DFT results

Calculations on ReNbTe4 (P3m1, No. 156) (under an applied pressure of 1.5 GPa) with LDA yield a net moment of 0.08 μB/atom.